DFT results

Crystal, Symmetry, Method, Lowest ω_opt(Γ) (< 0 if imaginary) [1/cm]
dithallium selenide (Tl2Se), No. 164, vdW-DF-cx, 57.01